DFT results

interstitial Nb in a-SiCN:H with 39 at.% H, charge 0, mean over cells' lowest sites; r²SCAN (remark: the glass is a bond-switching model); Bader partial charge of niobium 1.74 e; total magnetization 1 μ_B